Calculated properties

Q: What does r²SCAN give for tetragonal Nb2Ni2In (P42/mnm, tetragonal) (no spin)?
A: The E_form is -0.26 eV per atom.

Q: What does r2SCAN+U give for tetragonal MoReO6 (P4/nmm, tetragonal)?
A: The density ρ is 5.82 g/cm3, the signed distance to the hull of all other phases (positive above) is 20 meV per atom and the DOS at the Fermi level is 0.18 per eV per atom.